Calculated properties

When a Nb-on-W substitution in WO(P2O7) (No. 12) (in the growth that favours it most) is calculated with r2SCAN+rVV10 with HSE06 band edges (remark: further charges may be stable), the formation energy E_f of the defect with charge 0 for a Fermi level at the top of the valence band is 1.62 eV and the formation energy E_f of the defect with charge -1 for a Fermi level at the top of the valence band is 3.26 eV.

When ScTiFe2 (No. 123) is calculated with r²SCAN, the magnon bandwidth W is 1280 meV, the spin-wave stiffness constant D is 1400 meV Å² and the exchange stiffness constant A_ex is 22 pJ/m.

We ran HSE06 + SOC on Bi3ScS6 (No. 148) and found that its intrinsic S at 900 K is 141 μV/K.

When RuRhPt6 (No. 12) is calculated with r2SCAN + SOC, the orbital moment μ_L of Ru for b-axis magnetisation is 0.105 μB, the orbital moment μ_L of Rh for b-axis magnetisation is 0.043 μB, the orbital moment μ_L of Ru for spins parallel to [0.15 0 1] is 0.100 μB and the orbital moment μ_L of Rh for spins parallel to [0.15 0 1] is 0.050 μB.

When Cu2AuSi (Pmmm) is calculated with r²SCAN, the Au quadrupolar coupling constant C_Q (absolute value) is 36.9 MHz and the highest nuclear quadrupole resonance frequency of gold is 20.4 MHz.

When FePt7Cu4 (No. 12) is calculated with r2SCAN + SOC, the orbital moment μ_L of Fe for b-axis magnetisation is 0.068 μB and the orbital moment μ_L of Fe for spins parallel to [−0.93 0 1] is 0.059 μB.

When an Al-on-Hf substitution in Hf3O3N2 (No. 8) (site 2a at 0 0 0, in the growth that favours it most) is calculated with r2SCAN with HSE06 band edges (remark: further charges may be stable), the formation energy E_f of the defect with charge 0 for a Fermi level at the top of the valence band is 3.36 eV and the formation energy E_f of the defect with charge -1 for a Fermi level at the top of the valence band is 3.81 eV.

We ran r2SCAN + SOC on BaAuSe3 (P21/m) (remark: The undoped crystal's own electrons and holes change the coefficient by 10 μV/K or more up to 10²¹ per cm³ at 300 K, up to 10²¹ at 600 K and up to 10²¹ at 900 K, and the second set's often at heavier doping and lower temperature too. Those values, of which some even have their sign reversed, hang on the overlap, and on giving electrons and holes the same relaxation time. r2SCAN can close a real gap. HSE06 gives these bands no gap) and found that its undoped Seebeck coefficient at 600 K in the density-of-states scattering model is 1 μV/K.

We ran r2SCAN+rVV10 with HSE06 band edges on the P-6m2 WC (11-20)/P3121 GaAsO4 (01-12) interface (remark: this method failed a lab check: a barrier's change between two metals on one substrate) and found that its Schottky barrier to the conduction band is 0.96 eV and its Schottky barrier to the valence band is 4.35 eV.

When VNi9Ga2 (P4/mmm) is calculated with r²SCAN, the magnon bandwidth W is 311 meV, the spin-wave stiffness constant D is 386 meV Å² and the exchange stiffness constant A_ex is 1.0 pJ/m.

When HgO (P3221) is calculated with GW (G0W0 from r2SCAN), the calculated band gap is 2.5 eV. In experiments on HgO (montroydite, Pnma), the band gap is 1.9 eV.

When Co4B6O13 (No. 217) (at 300 K) is calculated with r2SCAN+U, the percentage contribution of four-phonon processes to the scattering of heat-carrying phonons is 3.

When CoCrI6 (C2/c) is calculated with r²SCAN, the Θ_CW is 46 K.

We ran r²SCAN on BaPd2F11 (I4/mcm) and found that its spin-wave stiffness constant D is 176 meV Å² and its exchange stiffness constant A_ex is 0.30 pJ/m.

We ran r2SCAN + SOC on FeCo7 (P4/mmm) and found that its m_orb(Fe) for M ∥ c is 0.054 μB and its Fe orbital moment for magnetization along the a axis is 0.058 μB.

We ran r2SCAN + SOC on TiMn6Al5 (No. 71) and found that its Ti orbital moment for magnetization along the a axis is -0.015 μB.

When Cu7Si (No. 225) is calculated with r²SCAN, the lowest plasmon energy is 13.92 eV.

When manganese disulfate (No. 2) is calculated with r2SCAN+U+rVV10, the stiffness coefficient c11 is 139 GPa, the stiffness coefficient c12 is 31.5 GPa, the stiffness coefficient c13 is 13.3 GPa, the stiffness coefficient c22 is 170 GPa, the stiffness coefficient c23 is 18.0 GPa and the stiffness coefficient c33 is 33.9 GPa.

When Sc6FeSn2 (No. 189) is calculated with r²SCAN, the mean spins by Hirshfeld partitioning (Fe) is 2.37 μB.

We ran r2SCAN + SOC on AgSbS (Pnma) (remark: The undoped crystal's own electrons and holes change the coefficient by 10 μV/K or more up to 10¹⁸ per cm³ at 300 K, up to 10¹⁹ at 600 K and up to 10²⁰ at 900 K, and the second set's often at heavier doping and lower temperature too. Those values, of which some even have their sign reversed, hang on the gap, and on giving electrons and holes the same relaxation time. r2SCAN usually makes a gap too narrow) and found that its undoped thermopower at room temperature with ∇T along b is -13 μV/K.

We ran r²SCAN on V6CrAl (No. 200) and found that its Curie point T_c is 573 K.

We ran r2SCAN + SOC on BaMn2PN (No. 63) and found that its orbital moment μ_L of Mn for b-axis magnetisation is 0.002 μB and its Mn orbital moment for magnetization along the a axis is 0.005 μB.

When the O vacancy in baddeleyite-type niobium(V) oxynitride (in equilibrium with the phases into which the crystal would decompose) is calculated with r2SCAN with HSE06 band edges (remark: further charges may be stable), the formation energy (E_F = E_g/2) is 0.03 eV.

When interstitial Cd in Cd4ZnSe5 (R3m) (in the growth that favours it most) is calculated with r2SCAN+rVV10 with HSE06 band edges (remark: further charges may be stable), the formation energy (E_F = E_g/2) is 0.35 eV.